Computed values

When Nb3S5 (P4_2/n, tetragonal) is calculated with r²SCAN, the ρ is 4.82 g/cm^3, the energy above the lowest-energy combination of other phases is 155 meV/atom, the E_coh per atom is 5.41 eV/atom and the DOS at EF is 0.45 per eV per atom.

When K4Mg2SiAs4 (I-42m) is calculated with r²SCAN+rVV10, the ρ is 2.93 g/cm^3, the energy above the lowest-energy combination of other phases is 48 meV/atom and the E_coh per atom is 2.90 eV/atom.

When YB3O6 (P2_1/c, monoclinic) is calculated with r²SCAN, the ρ is 3.76 g/cm^3, the energy above the lowest-energy combination of other phases is 2 meV/atom and the E_coh per atom is 6.94 eV/atom.

When ReTc3O (P-3m1) is calculated with r²SCAN, the ρ is 12.20 g/cm^3, the energy above the lowest-energy combination of other phases is 23 meV/atom, the E_coh per atom is 6.31 eV/atom and the DOS at EF is 0.58 per eV per atom.

When CuMg2AlS4 (Pmn2_1, orthorhombic) is calculated with r²SCAN, the ρ is 2.71 g/cm^3, the energy above the lowest-energy combination of other phases is 26 meV/atom and the E_coh per atom is 4.14 eV/atom.

We ran r²SCAN on Rb3BiS3 (P2_13, cubic) and found that its ρ is 3.85 g/cm^3, its energy above the lowest-energy combination of other phases is -87 meV/atom and its E_coh per atom is 3.04 eV/atom.

We ran r²SCAN on Hf8GeSi7 (Pm, monoclinic) and found that its ρ is 10.32 g/cm^3, its energy above the lowest-energy combination of other phases is 4 meV/atom, its E_coh per atom is 6.30 eV/atom and its DOS at EF is 0.18 per eV per atom.

When Y5Ru3 (P4/mmm, tetragonal) is calculated with r²SCAN, the ρ is 6.53 g/cm^3, the energy above the lowest-energy combination of other phases is 2 meV/atom, the E_coh per atom is 5.26 eV/atom and the DOS at EF is 0.46 per eV per atom.